| compound | space group | system | method | remark | result | experimental value |
|---|---|---|---|---|---|---|
| 1T-TiTe₂ | - | at 1 GPa | PBE+D3(BJ) | - | lattice parameter a 3.672 Å; lattice parameter c 6.313 Å; ρ_calc 6.828 g cm⁻³; ⟨d_NN⟩ 2.738 Å; shortest Te–neighbor distance in the first coordination shell 2.738 Å; longest Te–X distance (X = first-shell neighbor) 2.738 Å | TiTe2 (CdI2 type, P-3m1) at ambient pressure: a = 3.79, c = 6.45 Å; TiTe2 (P-3m1) at ambient pressure: density 6.24 g/cm³ |
| CaMnTe₂ | C2/m | - | PBE | - | lattice parameter a 7.511 Å; unit-cell parameter b 4.304 Å; lattice parameter c 7.496 Å; ρ_calc 5.097 g cm⁻³; ⟨d_NN⟩ 2.994 Å; interaxial angle β in the conventional cell 109.7 degrees | - |
| Ge5Si11 | Pm | -1% biaxial strain in the (001) plane | r2SCAN | - | lattice parameter a 6.672 Å; unit-cell parameter b 3.858 Å; lattice parameter c 12.95 Å; ρ_calc 3.399 g cm⁻³; ⟨d_NN⟩ 2.360 Å; shortest Ge–neighbor distance in the first coordination shell 2.360 Å | - |
| HfZrSn₂Se₈ | - | 2D slab, +2.4% uniaxial strain in its plane, at right angles to a shortest lattice vector | PBEsol | doubtful: the k-mesh, or the interpolation on it, may be too coarse | lattice parameter a 7.348 Å; ⟨d_NN⟩ 2.677 Å; thickness between the outermost atoms 3.179 Å; transverse in-plane strain ε_trans -1.705 % | - |
| Ga₄PAsSb₂ | Pm | -1.2% uniaxial strain along [100] | PBE | - | lattice parameter a 5.824 Å; unit-cell parameter b 4.203 Å; lattice parameter c 8.433 Å; ρ_calc 5.054 g cm⁻³; ⟨d_NN⟩ 2.486 Å; shortest P–neighbor distance in the first coordination shell 2.392 Å | - |
| In₄Ga₂P₃As₃ | Cm | - | PBEsol | - | lattice parameter a 18.05 Å; unit-cell parameter b 4.114 Å; lattice parameter c 8.264 Å; ρ_calc 5.096 g cm⁻³; ⟨d_NN⟩ 2.490 Å; interaxial angle β in the conventional cell 103.2 degrees | - |
| hcp Al | - | -2.4% biaxial strain in the (0001) plane | PBE | - | lattice parameter a 2.788 Å; lattice parameter c 4.823 Å; ρ_calc 2.759 g cm⁻³; ⟨d_NN⟩ 2.788 Å; shortest Al–neighbor distance in the first coordination shell 2.788 Å; longest Al–X distance (X = first-shell neighbor) 2.899 Å | unstrained Al (cubic, Fm-3m): density 2.7 g/cm³ (293 K) |
| Li₂TaNbO₆ | R3 | +0.75% biaxial strain in the (0001) plane | PBE | - | lattice parameter a 5.289 Å; lattice parameter c 14.42 Å; ρ_calc 5.470 g cm⁻³; ⟨d_NN⟩ 1.967 Å; shortest Li–neighbor distance in the first coordination shell 2.160 Å; longest Li–X distance (X = first-shell neighbor) 2.347 Å | - |